{"formula": "cubic CoNiCuIn", "sg": "No. 216", "xc": "DFT-PBEsol", "total magnetic moment per atom [μ_B/atom]": 0.34}
{"formula": "cubic GeFe2O4", "sg": "No. 227", "case": "(111) biaxial strain, ε∥ = +1.5%, ε⊥ = 0", "xc": "DFT-PBEsol", "total magnetic moment per atom [μ_B/atom]": 1.14}
{"formula": "tetragonal CsLiCuF4", "sg": "No. 123", "xc": "HSEsol", "total magnetic moment per atom [μ_B/atom]": 0.14}
{"formula": "hexagonal LaFeNi4", "sg": "No. 187", "case": "+1.5% (0001) biaxial strain", "xc": "DFT-PBEsol", "total magnetic moment per atom [μ_B/atom]": 0.65}
{"formula": "rhombohedral Ni2PBr", "sg": "No. 160", "xc": "DFT (LDA)", "total magnetic moment per atom [μ_B/atom]": 0.06}
{"formula": "AlB2-type CrB2", "sg": "P6/mmm", "case": "at 8 GPa", "xc": "RPBE", "total magnetic moment per atom [μ_B/atom]": 0.47}
{"formula": "cubic Ni2Zn3Si", "sg": "No. 227", "xc": "DFT-PBE", "total magnetic moment per atom [μ_B/atom]": 0.00}
{"formula": "tetragonal VCo2Ni13Ga4", "sg": "No. 123", "xc": "DFT-PBE", "total magnetic moment per atom [μ_B/atom]": 0.22}
{"formula": "VSnSe4", "sg": "P-3m1", "case": "+3.6% shear strain between [1-100] and [0001]", "xc": "LDA (VWN)", "total magnetic moment per atom [μ_B/atom]": 0.18}
{"formula": "orthorhombic CsFeS2", "sg": "No. 71", "case": "-3% (001) biaxial strain", "xc": "DFT-PBE", "total magnetic moment per atom [μ_B/atom]": 0.00}
{"formula": "MnFe2Pt4Ni5", "sg": "Pmm2", "case": "-1% biaxial strain in the (100) plane", "xc": "DFT (LDA)", "total magnetic moment per atom [μ_B/atom]": 1.13}
{"formula": "Ruddlesden–Popper bilayer strontium ruthenate", "sg": "No. 139", "xc": "DFT-PBEsol", "total magnetic moment per atom [μ_B/atom]": 0.29}